First-principles data

ωB97X-D3(BJ) gives gaseous AuMe(CO)⁻ (doublet, anion of: carbonyl(methyl)gold) a Hirshfeld charge on Au of -0.02 e, a sum of Hirshfeld atomic charges over the CH3 ligand of -0.43 e, a Hirshfeld (stockholder) charge of bound CO of -0.56 e, a Hirshfeld spin on Au of 0.17, a Hirshfeld-partitioned spin population of the methyl fragment of 0.05 and a spin population (Hirshfeld) of coordinated CO of 0.78.
B2GP-PLYP-D3(BJ)//ωB97X-D3(BJ) gives the gas-phase dissociative electron attachment e⁻ + nacnac → CH3NC(CH3)CHC(CH3)NCH2 + H⁻ (parent molecule: the neutral radical of the N,N'-dimethyl-2,4-pentanediiminato ligand) (remark: not checked against measurements; spin-contaminated) an Eth (thermochemical, 0 K) of 1.36 eV.
HSE06//r²SCAN+rVV10 predicts that AlN(10-10), with one NH2 on each top Al and one H on each top N (remark: a thin slab's edges, which may be those of its other face) has an absolute VBM position (vacuum level = 0) of -5.92 eV.
PBE0-D3(BJ) predicts that the gas-phase reaction Ti(NEt2)4 → Ti(NEt2)3 + NEt2 (remark: not checked against measurements) has a bond dissociation enthalpy, ΔH_298 of 308.4 kJ mol⁻¹ and a ΔS_rxn at 298 K and 1 bar of 217 J/(mol K).